Calculated properties

[PBE] cubic BiCs12Sb3 in Pm-3m (remark: doubtful: the cell and its end members may not have kept one structure): energy of mixing from Cs3Sb and Cs3Bi in the Fm-3m structure = 0.511 meV/atom